| compound | symmetry | case | theory | calculated bandgap energy [eV] |
|---|---|---|---|---|
| MoNi₂Zn | - | (110) slab, about 7 Å thick, with W for the outermost Mo | HISS | 0.00 |
| AuN₂Se | P1̄ | - | rev-vdW-DF2 | 1.18 |
| (110) Ti₃AlO surface | Cmcm | 8.7 Å film | MS-B86bl | 0.00 |
| MgNiSi | P4/nmm | (100) surface, 9.6 Å film | HSE06 | 0.00 |